First-principles data

r2SCAN predicts that Co_Al at the Σ3 (112)[1-10] STGB in CsCl-type RhAl (solute on the Al site 1.3 Å away from the interface plane, boundary area of 0.87 nm² per solute atom) (remark: not checked against measurements) has an impurity segregation energy with respect to a substitutional lattice site in bulk RhAl (negative if bound) of -0.22 eV.